First-principles data

Calculations on orthorhombic Hf₄TiV (space group Amm2) with HSE06 yield an average DOS within approximately ±0.2 eV of the Fermi level of 0.714 states/eV per atom, a spin polarisation in the vicinity of the Fermi level of 1.63 % and a max. atomic spin moment ms of 2.462 μB.

Calculations on L12 AuCu₃ with LDA yield an average DOS within approximately ±0.2 eV of the Fermi level of 0.283 states/eV per atom and an average electron speed at the Fermi level of 9.644 10⁵ m/s.